Simulation summary

| formula | space group | case | method | remark | result |
|---|---|---|---|---|---|
| Ta3ZrC4 | P-6m2 | - | WC | - | density of states N(E) averaged over approximately E_F ± 0.2 eV 0.436 states/eV per atom |
| Al₂ZnW | Fmmm, orthorhombic | - | optB88-vdW | - | density of states N(E) averaged over approximately E_F ± 0.4 eV 0.106 states/eV per atom |
| Cu3Si | Pm-3m | - | OFR2 | - | atomic volume 12 Å^3/atom |
| Cu₂STe | R3m, rhombohedral | - | HISS+SOC | - | computed E_gap 0.0 eV |
| La2Zn3Cd | P-6m2 | - | rSCAN | doubtful: it includes the strain energy of another functional's geometry | ΔH_f -0.4 eV per atom |
| CdSr₄ | Pm-3m, cubic | - | HSE06 hybrid DFT | - | computed E_gap 0.0 eV |
| Ge3SSeTe | Cm | - | PET-OMat-S (machine-learned potential) | - | bulk elastic modulus 32 GPa |
| PdK₂S₂ | Cmc2₁, orthorhombic | - | DFT (PBEsol) | - | bulk elastic modulus 36 GPa |
| Bi₈Te₃S₉ | Pm, monoclinic | - | r2SCAN+D3(BJ) | - | electron effective mass m* 0.34 mₑ |
| NbLaBa₂O₆ | I4/m, tetragonal | uniaxially strained by +1.6% along [100] | PET-OMAD-S (machine-learned potential) | - | strain energy 1.044 meV atom⁻¹; stress along the uniaxial loading direction (positive for tension) 1.366 GPa |
| PbGe₃Si | Imm2, orthorhombic | uniaxially strained by +1.5% along [010] | r2SCAN+SOC | - | density of states N(E) averaged over approximately E_F ± 0.2 eV 0.068 states/eV per atom |
| GaAlBaB₂O₇ | R3, rhombohedral | - | r2SCAN meta-GGA | - | lattice parameter a 5.033 Å; cell length c 25.01 Å; density 3.339 g cm⁻³; nearest-neighbor distance averaged over all atoms 1.564 Å; shortest Ga nearest-neighbour distance 1.747 Å; longest Ga bond length in the first coordination shell 1.858 Å |
| ZnY₂GeN₄ | I-4, tetragonal | - | DFT-LDA | doubtful | electron effective mass m* 0.45 mₑ |
| Mn₂ZrO₆ | P-31m, trigonal | in the unit cell of TiMn₂O₆ | r2SCAN meta-GGA | - | wavenumber of the lowest-lying optical phonon at the Brillouin zone centre (negative if imaginary) 170.0 cm⁻¹ |
| ZnAuGe | F-43m, cubic | - | rev-vdW-DF2 | - | wavenumber of the lowest-lying optical phonon at the Brillouin zone centre (negative if imaginary) 142.5 cm⁻¹ |
| SrCdOTe | Cmc21 | - | DFT (PBEsol) | - | bulk elastic modulus 45 GPa |